TlF2 (P4/mmm) was studied in HSE06, where its net magnetic moment μ equals 0.0 Bohr magnetons per atom.